Computed values

HSE06 predicts that TiCrRu5Ir [Amm2] (remark: doubtful: the cells may be in different spin or electronic states, so their differences needn't come from the stated change) has an enthalpy of mixing ΔH_mix from the P4/mmm end members TiCrIr6 and TiCrRu6 of 6.040 meV per atom.